3C-silicon carbide (F-43m, no. 216), substitutional bismuth impurity at the silicon site (BiSi), 1 in every 27 substituted
functional: SevenNet-l3i5 (machine-learned potential)
substitutional energy: 5.34 eV